{"formula": "O-loss channel forming HONO⁻ in DEA to gaseous HNO3", "case": "parent molecule: nitric acid", "xc": "r²SCAN-D4//ωB97X-D3(BJ)", "remark": "not checked against measurements", "minimum energy thermochemically required for the reaction at 0 K [eV]": 3.01}
{"formula": "gas-phase DEA pathway of Mg(SH)2 with Mg(SH)⁻ as the ionic fragment and SH as the neutral fragment", "xc": "PBE0-D3(BJ)//ωB97X-D3(BJ)", "remark": "not checked against measurements", "minimum energy thermochemically required for the reaction at 0 K [eV]": 2.08}
{"formula": "electron-induced heterolytic cleavage NbO2Br → NbO2⁺ + Br⁻ in the gas phase", "xc": "B2GP-PLYP-D3(BJ)//ωB97X-D3(BJ)", "remark": "not checked against measurements", "minimum energy thermochemically required for the reaction at 0 K [eV]": 8.60}
{"formula": "gas-phase electron-impact dissociative ionization AlCl(NH2)2 + e⁻ → Cl⁺ + Al(NH2)2 + 2e⁻", "xc": "ωB97M-V//ωB97X-D3(BJ)", "remark": "not checked against measurements", "minimum energy thermochemically required for the reaction at 0 K [eV]": 18.35}
{"formula": "gas-phase dissociative ionization e⁻ + nPrNH2 → nPr⁺ (rearranged) + NH2 + 2 e⁻", "case": "parent molecule: propylamine", "xc": "PBE0-D3(BJ)//ωB97X-D3(BJ)", "minimum energy thermochemically required for the reaction at 0 K [eV]": 10.70}
{"formula": "gas-phase electron-impact dissociative ionization CoI3 + e⁻ → I⁺ + CoI2 + 2e⁻", "xc": "ωB97M-V//ωB97X-D3(BJ)", "remark": "not checked against measurements; unsure, as CCSD(T) disagrees; includes a large, rough spin-orbit shift", "minimum energy thermochemically required for the reaction at 0 K [eV]": 10.83}
{"formula": "the gas-phase dissociative ionization e⁻ + PHEt → PH⁺ + C2H5 + 2 e⁻", "xc": "CCSD(T)//ωB97X-D3(BJ)", "remark": "not checked against measurements", "minimum energy thermochemically required for the reaction at 0 K [eV]": 12.84}
{"formula": "gas-phase ion-pair process e⁻ + V(NH2)4 → V(NH2)3⁺ + NH2⁻ + e⁻", "xc": "CCSD(T)//ωB97X-D3(BJ)", "remark": "not checked against measurements; some of this molecule's thresholds have a large triples correction", "minimum energy thermochemically required for the reaction at 0 K [eV]": 9.52}
{"formula": "gas-phase dissociative electron attachment e⁻ + SbPhCl2 → SbPhCl + Cl⁻", "xc": "PBE0-D3(BJ)//ωB97X-D3(BJ)", "remark": "not checked against measurements", "minimum energy thermochemically required for the reaction at 0 K [eV]": -0.16}
{"formula": "gas-phase dissociative electron attachment e⁻ + C6H5Br → Ph⁻ + Br", "case": "parent molecule: bromobenzene", "xc": "CCSD(T)//ωB97X-D3(BJ)", "remark": "not checked against measurements", "minimum energy thermochemically required for the reaction at 0 K [eV]": 2.36}
{"formula": "the gas-phase dissociative electron attachment e⁻ + TiCpH3 → TiH3⁻ + Cp", "xc": "B2GP-PLYP-D3(BJ)//ωB97X-D3(BJ)", "remark": "not checked against measurements", "minimum energy thermochemically required for the reaction at 0 K [eV]": 3.07}
{"formula": "gas-phase dissociative ionization e⁻ + Mo(NtBu)(NH2) → Mo(NH2) + NtBu⁺ (rearranged) + 2 e⁻", "xc": "PBE0-D3(BJ)//ωB97X-D3(BJ)", "remark": "not checked against measurements; a structure keeps a stray imaginary mode", "minimum energy thermochemically required for the reaction at 0 K [eV]": 10.44}
{"formula": "the gas-phase ion-pair formation e⁻ + Cu(hfac) → Cu⁺ + hfac⁻ + e⁻", "case": "hfac: hexafluoroacetylacetonato", "xc": "PBE0-D3(BJ)//ωB97X-D3(BJ)", "remark": "not checked against measurements", "minimum energy thermochemically required for the reaction at 0 K [eV]": 7.61}
{"formula": "gas-phase electron–GeClI3 collision process yielding the GeI3⁺ fragment ion, a neutral Cl atom and 2 free electrons", "xc": "CCSD(T)//ωB97X-D3(BJ)", "remark": "not checked against measurements", "minimum energy thermochemically required for the reaction at 0 K [eV]": 11.06}
{"formula": "dissociative electron attachment to gas-phase VOF yielding F⁻ and VO", "xc": "B2GP-PLYP-D3(BJ)//ωB97X-D3(BJ)", "remark": "not checked against measurements", "minimum energy thermochemically required for the reaction at 0 K [eV]": 2.31}
{"formula": "the gas-phase dissociative ionization e⁻ + WF3(OH) → WF2(OH) + F⁺ + 2 e⁻", "xc": "B2GP-PLYP-D3(BJ)//ωB97X-D3(BJ)", "remark": "not checked against measurements; a ground state's spin is unsure", "minimum energy thermochemically required for the reaction at 0 K [eV]": 22.92}
{"formula": "the gas-phase ion-pair formation e⁻ + Co(O)H → CoH⁺ + O⁻ + e⁻", "xc": "B2GP-PLYP-D3(BJ)//ωB97X-D3(BJ)", "remark": "not checked against measurements", "minimum energy thermochemically required for the reaction at 0 K [eV]": 10.75}
{"formula": "gas-phase dissociative electron attachment e⁻ + AlCl2(StBu) → AlCl(StBu) + Cl⁻", "xc": "PBE0-D3(BJ)//ωB97X-D3(BJ)", "remark": "not checked against measurements", "minimum energy thermochemically required for the reaction at 0 K [eV]": 1.33}
{"formula": "the gas-phase dissociative ionization e⁻ + AsH2(NMe2) → AsH(NMe2)⁺ + H + 2 e⁻", "xc": "ωB97M-V//ωB97X-D3(BJ)", "remark": "not checked against measurements", "minimum energy thermochemically required for the reaction at 0 K [eV]": 9.61}
{"formula": "gas-phase dissociative ionization e⁻ + BMe(NEtMe) → BMe + NEtMe⁺ (rearranged) + 2 e⁻", "xc": "PBE0-D3(BJ)//ωB97X-D3(BJ)", "remark": "not checked against measurements", "minimum energy thermochemically required for the reaction at 0 K [eV]": 9.58}
{"formula": "gas-phase dissociative ionization e⁻ + ZrCp2Me → ZrCpMe + Cp⁺ + 2 e⁻", "xc": "r²SCAN-D4//ωB97X-D3(BJ)", "remark": "not checked against measurements", "minimum energy thermochemically required for the reaction at 0 K [eV]": 12.66}
{"formula": "gas-phase dissociative ionization e⁻ + CF3CH=CF2 → CF3CCF2⁺ (rearranged) + H + 2 e⁻", "case": "parent molecule: 1,1,3,3,3-pentafluoropropene", "xc": "CCSD(T)//ωB97X-D3(BJ)", "minimum energy thermochemically required for the reaction at 0 K [eV]": 12.93}
{"formula": "the gas-phase dissociative electron attachment e⁻ + SiEtF2 → SiEtF⁻ + F", "xc": "CCSD(T)//ωB97X-D3(BJ)", "remark": "not checked against measurements", "minimum energy thermochemically required for the reaction at 0 K [eV]": 4.75}
{"formula": "gas-phase dissociative ionization e⁻ + Si(iBu)F2 → SiF2 + iBu⁺ (rearranged) + 2 e⁻", "xc": "ωB97M-V//ωB97X-D3(BJ)", "remark": "not checked against measurements; unsure, as CCSD(T) disagrees", "minimum energy thermochemically required for the reaction at 0 K [eV]": 7.85}
{"formula": "gas-phase dissociative electron attachment e⁻ + Sn(OH)(dmamp) → Sn(OH)⁻ + dmamp", "case": "dmamp: 1-dimethylamino-2-methyl-2-propoxo", "xc": "PBE0-D3(BJ)//ωB97X-D3(BJ)", "remark": "not checked against measurements", "minimum energy thermochemically required for the reaction at 0 K [eV]": 3.06}
{"formula": "gas-phase dissociative ionization e⁻ + AsCl2(NHMe) → AsCl2 + NHMe⁺ (rearranged) + 2 e⁻", "xc": "PBE0-D3(BJ)//ωB97X-D3(BJ)", "remark": "not checked against measurements", "minimum energy thermochemically required for the reaction at 0 K [eV]": 8.77}
{"formula": "gas-phase dissociative ionization e⁻ + tBu-amd → (CH3)2CNC(CH3)NC(CH3)3⁺ + CH3 + 2 e⁻", "case": "parent molecule: the neutral radical of the N,N'-di-tert-butylacetamidinato ligand", "xc": "ωB97M-V//ωB97X-D3(BJ)", "remark": "not checked against measurements", "minimum energy thermochemically required for the reaction at 0 K [eV]": 8.43}
{"formula": "the gas-phase dissociative electron attachment e⁻ + PO2H → PO2⁻ + H", "xc": "B2GP-PLYP-D3(BJ)//ωB97X-D3(BJ)", "remark": "not checked against measurements", "minimum energy thermochemically required for the reaction at 0 K [eV]": 0.03}
{"formula": "the gas-phase dissociative electron attachment e⁻ + ZnH(tBu) → Zn(tBu)⁻ + H", "xc": "ωB97M-V//ωB97X-D3(BJ)", "remark": "not checked against measurements", "minimum energy thermochemically required for the reaction at 0 K [eV]": 2.33}
{"formula": "non-resonant production of the fragment ion pair Pt⁺ + PF3⁻ by electron impact on gaseous Pt(PF3)", "xc": "PBE0-D3(BJ)//ωB97X-D3(BJ)", "remark": "not checked against measurements; includes a large, rough spin-orbit shift", "minimum energy thermochemically required for the reaction at 0 K [eV]": 12.09}
{"formula": "gas-phase dissociative electron attachment e⁻ + AsMe3 → AsMe2 + CH3⁻", "xc": "B2GP-PLYP-D3(BJ)//ωB97X-D3(BJ)", "remark": "not checked against measurements", "minimum energy thermochemically required for the reaction at 0 K [eV]": 2.72}
{"formula": "gas-phase ion-pair formation e⁻ + SiF2(NHMe) → SiF2⁻ + NHMe⁺ (rearranged) + e⁻", "xc": "r²SCAN-D4//ωB97X-D3(BJ)", "remark": "not checked against measurements", "minimum energy thermochemically required for the reaction at 0 K [eV]": 8.12}